First-principles data

- orthorhombic AsCuK2 [Cmcm], -2.25% biaxial strain in the (001) plane, other dimensions held: PET-OMAD-S (machine-learned potential) lowest optical-branch frequency at the BZ center (negative for an imaginary mode) 53.78 1/cm
- rhombohedral LuRbSe2 [R-3m], -3% uniaxial strain along [0001]: SevenNet-0+D3(BJ) (machine-learned potential) lowest optical-branch frequency at the BZ center (negative for an imaginary mode) 68.50 1/cm
- hexagonal perovskite cesium magnesium trichloride: LDA lowest optical-branch frequency at the BZ center (negative for an imaginary mode) 47.57 1/cm
- tetragonal HgKO2Rb [I4mm], +1.2% uniaxial strain along [001]: PBE lowest optical-branch frequency at the BZ center (negative for an imaginary mode) 63.75 1/cm, one-third of the trace of the high-frequency dielectric tensor 3.026, directionally averaged long-wavelength refractive index 1.739, birefringence Δn (ne − no) 0.223
- trigonal As2CdSrZn [P3m1], +3% biaxial strain in the (0001) plane, other dimensions held: SevenNet-l3i5 (machine-learned potential) lowest optical-branch frequency at the BZ center (negative for an imaginary mode) 56.30 1/cm
- tetrataenite (FeNi): PBEsol lowest optical-branch frequency at the BZ center (negative for an imaginary mode) 214.2 1/cm
- trigonal AlBN2 [P3m1]: PBEsol lowest optical-branch frequency at the BZ center (negative for an imaginary mode) 301.7 1/cm
- trigonal P2PbSi [P3m1], at 4 GPa: CHGNet 0.3.0+D3(BJ) (machine-learned potential) (remark: doubtful: it relaxed to a cell whose proportions differ from the given one's by over 8%) lowest optical-branch frequency at the BZ center (negative for an imaginary mode) 36.02 1/cm
- Ge3C [Pmn21]: GFN1-xTB (tight binding) lowest optical-branch frequency at the BZ center (negative for an imaginary mode) 51.79 1/cm
- monoclinic ordered HgS0.75Se0.25 [C2/m]: SevenNet-l3i5 (machine-learned potential) lowest optical-branch frequency at the BZ center (negative for an imaginary mode) -103.1 1/cm
- AgBiClP, 2D sheet: MACE-MPA-0 (machine-learned potential) lowest optical-branch frequency at the BZ center (negative for an imaginary mode) -39.62 1/cm
- monoclinic Cr2MoN4Ti [P2/m]: MACE-MPA-0 (machine-learned potential) lowest optical-branch frequency at the BZ center (negative for an imaginary mode) -126.7 1/cm
- hexagonal close-packed magnesium metal, -2.4% biaxial strain in the (11-20) plane: PBE lowest optical-branch frequency at the BZ center (negative for an imaginary mode) 114.0 1/cm
- rhombohedral SbScSe2Te [R3m]: r2SCAN+rVV10 lowest optical-branch frequency at the BZ center (negative for an imaginary mode) 48.22 1/cm
- rhombohedral Co3MnPbSn3 [R3]: MACE-MPA-0 (machine-learned potential) lowest optical-branch frequency at the BZ center (negative for an imaginary mode) 69.07 1/cm
- orthorhombic AsRu2S [Pmm2]: SevenNet-0 (machine-learned potential) (remark: doubtful: it relaxed to a cell whose proportions differ from the given one's by over 8%) lowest optical-branch frequency at the BZ center (negative for an imaginary mode) -58.96 1/cm
- Mg2Zn5O7 [Cm]: rigid-ion Morse (force field) lowest optical-branch frequency at the BZ center (negative for an imaginary mode) 82.72 1/cm
- rhombohedral ordered In0.5Al0.5N [R-3m]: PET-MAD-S 1.6 (machine-learned potential) lowest optical-branch frequency at the BZ center (negative for an imaginary mode) 112.3 1/cm
- orthorhombic MoSi2Ti [Pmmm]: LDA lowest optical-branch frequency at the BZ center (negative for an imaginary mode) -109.3 1/cm
- wurtzite cadmium(II) sulfide [P6_3mc], +3% biaxial strain in the (0001) plane: Stillinger-Weber (force field) lowest optical-branch frequency at the BZ center (negative for an imaginary mode) 94.81 1/cm
- trigonal AlN3Sc2 [P-3m1]: LAK lowest optical-branch frequency at the BZ center (negative for an imaginary mode) 179.5 1/cm
- hexagonal BeSiZr [P6_3/mmc], +1.5% biaxial strain in the (10-10) plane, other dimensions held: r2SCAN lowest optical-branch frequency at the BZ center (negative for an imaginary mode) 170.3 1/cm
- trigonal AuBS2 [P3m1]: r2SCAN lowest optical-branch frequency at the BZ center (negative for an imaginary mode) -52.95 1/cm
- orthorhombic NbW [Cmmm], +1.5% uniaxial strain along [010], other dimensions held: PBE lowest optical-branch frequency at the BZ center (negative for an imaginary mode) 163.9 1/cm